Computed values

- K3BP2 (space group C2/c, #15), substitutional antimony on the phosphorus site, 1 in 8: HSE calculated largest Eg near the Fermi energy 2.269 eV, calculated occupied-unoccupied gap 2.269 eV
- Ca2Mn2O2SSe (space group P1, #1), substitutional iron on the manganese site (9-fold site), 1 in 8: r²SCAN calculated largest Eg near the Fermi energy 1.397 eV, calculated occupied-unoccupied gap 1.397 eV
- CaSn2Br6 (space group C2/m, #12), substitutional gallium on the tin site, 1 in 6: optB86b-vdW calculated largest Eg near the Fermi energy 1.559 eV, calculated occupied-unoccupied gap 0.000 eV
- InAl3B2P6 (space group P1, #1), neutral boron antisite on the phosphorus site (site 6 of 6), 24-atom cell: HSE calculated largest Eg near the Fermi energy 0.276 eV, calculated occupied-unoccupied gap 0.000 eV